Calculated properties

1. orthorhombic RbKS₃ (Cmc2₁), ε_[001] = -3%, uniaxial: DFT-PBEsol first-shell K bond distance (max.) 3.683 Å, average lateral strain 0.722 %